Simulation summary

GaLa2Sn [P21/m, monoclinic] by DFT (r2SCAN) => states at the Fermi level per eV per atom of its element (La 5d) 0.64, states at the Fermi level per eV per atom of its element (La 4f) 0.047, states at the Fermi level per eV per atom of its element (Ga 4s) 0.008, states at the Fermi level per eV per atom of its element (Ga 4p) 0.17, states at the Fermi level per eV per atom of its element (Sn 5s) 0.008, states at the Fermi level per eV per atom of its element (Sn 5p) 0.10
PSi2Zr6 [P-62m, hexagonal] by DFT (r2SCAN) => states at the Fermi level per eV per atom of its element (Zr 4d) 0.33, states at the Fermi level per eV per atom of its element (Si 3p) 0.096, states at the Fermi level per eV per atom of its element (P 3p) 0.024
MnSe4TiZr [Cm, monoclinic] by DFT (r2SCAN) => states at the Fermi level per eV per atom of its element (Mn 3d) 0.070, states at the Fermi level per eV per atom of its element (Zr 4d) 0.33, states at the Fermi level per eV per atom of its element (Ti 3d) 1.13, states at the Fermi level per eV per atom of its element (Se 4p) 0.061
S5Ta3 [P1, triclinic] by DFT (r2SCAN) => states at the Fermi level per eV per atom of its element (Ta 5d) 0.11, states at the Fermi level per eV per atom of its element (S 3p) 0.018
Cu3Te2 [P-421m, tetragonal] by DFT (r2SCAN) => states at the Fermi level per eV per atom of its element (Cu 3d) 0.45, states at the Fermi level per eV per atom of its element (Te 5s) 0.014, states at the Fermi level per eV per atom of its element (Te 5p) 1.17
In3NiPt2Y3 [P-62m, hexagonal] by DFT (r2SCAN) => states at the Fermi level per eV per atom of its element (Y 4d) 1.02, states at the Fermi level per eV per atom of its element (Ni 3d) 0.64, states at the Fermi level per eV per atom of its element (Pt 5d) 0.19, states at the Fermi level per eV per atom of its element (In 5s) 0.030, states at the Fermi level per eV per atom of its element (In 5p) 0.76
Co5P3Yb [Pnma, orthorhombic] by DFT (r2SCAN) => states at the Fermi level per eV per atom of its element (Yb 5d) 0.21, states at the Fermi level per eV per atom of its element (Yb 4f) 2.48, states at the Fermi level per eV per atom of its element (Co 3d) 0.41, states at the Fermi level per eV per atom of its element (P 3p) 0.11
Mg2AuGe [Pmmn] by DFT (r2SCAN) => states at the Fermi level per eV per atom of its element (Au 5d) 0.046, states at the Fermi level per eV per atom of its element (Ge 4s) 0.054, states at the Fermi level per eV per atom of its element (Ge 4p) 0.33